DFT results

ZrO2 in Pca21, Cr on Zr's site | r2SCAN, against HSE06's band edges | donor level below the CBM: 3.97 eV | acceptor CTL w.r.t. VBM: 2.08 eV | distance of the deepest charge transition level from the closer band edge: 2.08 eV | defect-related photoluminescence (PL) peak energy: 2.24 eV | classical capture barrier: 1.07 eV